formula & space group & system & method & remark & result \\
\hline
C & Fd-3m, no. 227 & substitutional Zn, charge 0, spin 1, about C2v symmetry, nucleus: C with 4 C at 1.53 to 1.55 Å, 2.34 Å from the atom with the most spin, mean of 6 alike & HSE06 & - & isotropic ¹³C hyperfine coupling constant 13.5 MHz; b(¹³C) (where A∥ = a + 2b) 2.66 MHz; Voronoi atomic spin population ρ 0.038 electrons; spin-up minus spin-down s occupation in the atom's PAW sphere 0.004 electrons; spin-up minus spin-down p occupation in the atom's PAW sphere 0.026 electrons \\
4H-SiC & P63mc & Pd on Si's site, 4H polytype, charge 0, spin 1, on the hexagonal site of Si, about Cs symmetry, nucleus: C with 3 Si at 1.85 Å and 1 Pd at 2.08 Å, 2.08 Å from the atom with the most spin & r²SCAN on HSE06 geometries & the ground state is unsure; in a test radical the isotropic part was over 25% off the all-electron value & isotropic ¹³C hyperfine coupling constant 31.1 MHz; b(¹³C) (where A∥ = a + 2b) 14.8 MHz \\
BN & F-43m & C on B's site next to C on B's site, charge -1, spin 1/2, about C1 symmetry, nucleus: C with 2 N at 1.43 to 1.44 Å and 1 C at 1.45 Å, part of the defect and with the most spin & HSE06 & this charge is never the stable one & isotropic ¹³C hyperfine coupling constant 640 MHz; b(¹³C) (where A∥ = a + 2b) 53.5 MHz; Voronoi atomic spin population ρ 0.511 electrons; spin-up minus spin-down s occupation in the atom's PAW sphere 0.091 electrons; spin-up minus spin-down p occupation in the atom's PAW sphere 0.305 electrons \\
α-Al2O3 & - & pair made of a Ge-for-Al substitution and a C-for-Al substitution, charge +1, spin 1/2, about C3 symmetry, nucleus: C with 3 O at 1.39 Å, part of the defect and with the most spin & PBEsol on HSE06 geometries & - & isotropic ¹³C hyperfine coupling constant 328 MHz; b(¹³C) (where A∥ = a + 2b) 73.6 MHz; Voronoi atomic spin population ρ 0.626 electrons \\